Simulation summary

Compound  Symmetry  Case  Method  Calculated band gap [eV]
Ag4Cu  P4/nmm  (110)-oriented surface, 8.1 Å thick  HSE06 hybrid DFT  0.00